Simulation summary

MgTiPtPd [F-43m] by r²SCAN+rVV10+SOC → density of states within about 0.4 eV of the Fermi level 0.711 states/eV per atom
BiSc₆O₁₂ [R3̄], V(O)× center (4-fold site), 38-atom host supercell by DFT-PBEsol → density of states within about 0.4 eV of the Fermi level 0.000 states/eV per atom
Sn₂InPd₂Au [P3̄m1], (112̄0) surface, 9.1 Å thick film by r²SCAN+SOC → theoretical band gap 0.00 eV
HfSrBaS₄ [Cmmm] by DFT (r2SCAN) (remark: doubtful) → hole mass (harmonic mean over directions) 0.877 m_e
ZrAuAl2 [P4/mmm], Pt substituting for Au, 1 in 8 by v2-sregTM → density of states within about 0.4 eV of the Fermi level 0.403 states/eV per atom
D03-ordered AlFe₃ by r²SCAN+rVV10 → density of states within about 0.4 eV of the Fermi level 0.761 states/eV per atom, spin polarisation near the Fermi level -54.89 %, largest spin moment on one atom 2.654 μB; vs lab value: ordered moment = 2.2 μB (for Fe, Fe_I site with eight Fe neighbours, ordered compound)
Fe7PdB4 [Amm2], far pair by hybrid DFT (HSE06) → density of states within about 0.4 eV of the Fermi level 0.301 states/eV per atom, spin polarisation near the Fermi level -20.96 %, net spin moment of the cell 37.04 μB, largest spin moment on one atom 3.003 μB
ZrTiTe4 [P2/m], Bi substituting for Te (next to 1 Ti and 2 Zr), 1 in 16 by r²SCAN+D3(BJ) → substitution energy 1.54 eV
InLaOSe₂ [Aem2], V(Se)× center (next to 1 In), relative to the pure elements, supercell of 30 atoms by DFT (LDA) (remark: doubtful: it includes the strain energy of another functional's geometry) → formation energy 1.65 eV
melilite-type CuSr₂Si₂O₇ by N12 → largest spin moment on one atom 0.585 μB
Cu₃AsSe₄ [P4̄3m] by optB88-vdW → density of states within about 0.4 eV of the Fermi level 0.457 states/eV per atom
Nb₂ZrCaO₈ [I4̄m2] by DFT-PBEsol → elastic constant C33 301.7 GPa, elastic constant C44 23.21 GPa, highest zone-centre vibration of the computed cell 907.2 cm⁻¹, Poisson's ratio (Hill average) 0.368, longitudinal speed of sound in a polycrystal 6.598 km/s, transverse speed of sound in a polycrystal 3.012 km/s
Fe₂CsSe₃ [Cmcm] by PBEsol+DMFT → largest lasting moment of a d shell in the paramagnet 0.901 μB, largest instantaneous moment of a d shell 2.020 μB, mass enhancement of the quasiparticles 2.193
YRhPt2 [P4/mmm], neutral Y-on-Pt antisite, 32-atom cell by DFT-PBEsol → density of states within about 0.4 eV of the Fermi level 0.727 states/eV per atom
Pt3NiO8, sheet by hybrid DFT (HSE06) → electron affinity 6.23 eV
ZnCaBaS₃ [Cmcm] by DFT (r2SCAN) → lattice constant a 4.080 Å, lattice constant b 13.66 Å, lattice constant c 10.60 Å